DFT results

| Compound | Symmetry | Theory | States at Fermi level with spin-orbit coupling [per eV per atom] |
|---|---|---|---|
| RbNaPdSb2 | Cmcm | r²SCAN+rVV10 | 0.21 |